According to HSE, Ca1 Fe1 Nb1 O6 Sr1 (Cc, no. 9) has a HSE06-calculated average altermagnetic (AM) splitting of opposite-spin bands of 0.087 eV.
At the a test of r²SCAN+U's magnetic order (no splitting calculated) level, NaCe$_2$Cl$_6$ (P4$_2$/m, No. 84) (remark: not an altermagnet, but too close in energy to one to be ranked) shows a HSE06-calculated average altermagnetic (AM) splitting of opposite-spin bands of 0.000 eV.
According to HSE, orthoferrite TbFeO$_3$ has a HSE06-calculated average altermagnetic (AM) splitting of opposite-spin bands of 0.018 eV.
At the a test of r²SCAN+U's magnetic order (no splitting calculated) level, Ti2O3 (Pbcn) (remark: not an altermagnet) shows a HSE06-calculated average altermagnetic (AM) splitting of opposite-spin bands of 0.000 eV.
According to HSE, MnTiO3 (R3c) has a HSE06-calculated average altermagnetic (AM) splitting of opposite-spin bands of 0.020 eV.
At the a study of an altermagnet's splitting in HSE06 (with r²SCAN+U's k-mesh correction) level, trirutile LiFe$_2$F$_6$ (P4$_2$nm, No. 102) (remark: from a coarse k-mesh) shows a HSE06-calculated average altermagnetic (AM) splitting of opposite-spin bands of 0.005 eV.
At the HSE level, PbBiFeMoO$_6$F (Cc, No. 9) shows a HSE06-calculated average altermagnetic (AM) splitting of opposite-spin bands of 0.060 eV.
According to HSE, ferrous oxide (FeO) (C2/c, No. 15) has a HSE06-calculated average altermagnetic (AM) splitting of opposite-spin bands of 0.036 eV.
According to HSE, LaMoO$_3$ (Pnma, No. 62) has a HSE06-calculated average altermagnetic (AM) splitting of opposite-spin bands of 0.015 eV.
At the a test of r²SCAN+U's magnetic order (no splitting calculated) level, chromium(II) orthosilicate (Cr$_2$SiO$_4$) (Fddd, No. 70) shows a HSE06-calculated average altermagnetic (AM) splitting of opposite-spin bands of 0.000 eV.
At the HSE level, nickel(II) oxide (NiO) (P6$_3$/mmc, No. 194) shows a HSE06-calculated average altermagnetic (AM) splitting of opposite-spin bands of 0.097 eV.
According to a study of an altermagnet's splitting in HSE06 (with r²SCAN+U's k-mesh correction), ferric arsenate (FeAsO$_4$) (I4$_1$md, No. 109) (remark: from a coarse k-mesh) has a HSE06-calculated average altermagnetic (AM) splitting of opposite-spin bands of 0.161 eV.
According to a test of r²SCAN's magnetic order (no splitting calculated), BaNi2O2 (I41/amd) (remark: not an altermagnet) has a HSE06-calculated average altermagnetic (AM) splitting of opposite-spin bands of 0.000 eV.
At the HSE level, InVI$_3$ (R3c, No. 161) shows a HSE06-calculated average altermagnetic (AM) splitting of opposite-spin bands of 0.014 eV.
At the HSE level, ZnCoO$_2$ (Pna2$_1$, No. 33) shows a HSE06-calculated average altermagnetic (AM) splitting of opposite-spin bands of 0.008 eV.
According to a study of an altermagnet's splitting in HSE06 (with r²SCAN+U's k-mesh correction), cobalt monoxide (CoO) (P6$_3$/mmc, No. 194) (remark: from a coarse k-mesh) has a HSE06-calculated average altermagnetic (AM) splitting of opposite-spin bands of 0.068 eV.
At the a test of r²SCAN's magnetic order (no splitting calculated) level, NaCrP$_2$S$_6$ (Fdd2, No. 43) shows a HSE06-calculated average altermagnetic (AM) splitting of opposite-spin bands of 0.000 eV.
At the HSE level, Na$_2$CuCoF$_6$ (P2$_1$/c, No. 14) shows a HSE06-calculated average altermagnetic (AM) splitting of opposite-spin bands of 0.017 eV.
According to a test of r²SCAN+rVV10's magnetic order (no splitting calculated), orthorhombic erbium cobaltite (remark: not an altermagnet) has a HSE06-calculated average altermagnetic (AM) splitting of opposite-spin bands of 0.000 eV.
According to HSE, InCmO$_3$ (R3c, No. 161) has a HSE06-calculated average altermagnetic (AM) splitting of opposite-spin bands of 0.028 eV.
According to a test of r²SCAN+U's magnetic order (no splitting calculated), Y$_2$Mo$_2$O$_7$ (I4$_1$/a, No. 88) (remark: not an altermagnet) has a HSE06-calculated average altermagnetic (AM) splitting of opposite-spin bands of 0.000 eV.
According to HSE, MnFeF$_6$ (C2/c, No. 15) has a HSE06-calculated average altermagnetic (AM) splitting of opposite-spin bands of 0.170 eV.
According to HSE, TiRuO$_4$ (Cc, No. 9) has a HSE06-calculated average altermagnetic (AM) splitting of opposite-spin bands of 0.050 eV.
At the a test of r²SCAN+rVV10's magnetic order (no splitting calculated) level, Cr(NH$_3$)$_4$ICl$_2$ (C2/m, No. 12) shows a HSE06-calculated average altermagnetic (AM) splitting of opposite-spin bands of 0.000 eV.